Calculated properties

Calculations on CaCoAuSiGe (space group Imm2, No. 44) (1 + 1 superlattice) with DFT-PBEsol yield a near-Fermi-level density of states (DOS, window half-width ≈ 0.4 eV) of 0.580 states/eV per atom, a spin polarization near E_F of -15.98 %, an isotropic shear modulus μ (Hill approximation) of 49.90 GPa, a Young's modulus (Voigt–Reuss–Hill average) of 129.0 GPa, a frequency of the highest optical mode at Γ in the computed cell of 366.2 cm^-1 and a highest spin moment of any atom of 1.018 μ_B. With DFT-PBEsol, we obtain for CaPbCu4O6 (space group P21/m, No. 11) (2 + 2 superlattice) an isotropic shear modulus μ (Hill approximation) of 23.30 GPa, a Young's modulus (Voigt–Reuss–Hill average) of 62.75 GPa, a Poisson's ratio ν_H in the Hill approximation of 0.347, a v_L (polycrystal) of 3.954 km s⁻¹, a speed of sound (shear waves, polycrystal) of 1.916 km s⁻¹ and a Θ_D (elastic) of 272.4 K. With WC, we obtain for Ta6RhSb (space group Pm-3, No. 200) (1 + 1 superlattice) a calculated band-gap energy of 0.00 eV. Calculations on ordered Hf0.5Ti0.5S2 (space group P-3m1, No. 164) (2 + 2 superlattice) with r2SCAN+rVV10 yield a calculated band-gap energy of 0.50 eV. Calculations on ScSe (space group P63/mmc) with DFT-r2SCAN yield a near-Fermi-level density of states (DOS, window half-width ≈ 0.4 eV) of 0.508 states/eV per atom. With DFT-HSE06, we obtain for paramontroseite VO2 (remark: doubtful) a calculated band-gap energy of 0.83 eV. Experimentally, VO2 (P21/c) has a band gap of 0.6 eV (298 K). With DFT-HSE06, we obtain for ThPbS3 (space group P21/m, No. 11) a ρ_calc of 6.948 g/cc, an average nearest-neighbour interatomic distance of 2.806 Å, a cell length a of 8.115 Å, a unit-cell parameter b of 4.006 Å, a lattice parameter c of 8.574 Å and an angle β between the conventional lattice vectors a and c of 113.3 °. With MACE-MPA-0 (machine-learned potential), we obtain for Sr3CaAg2Sb2 (space group P-4m2) a K_0 of 30 GPa.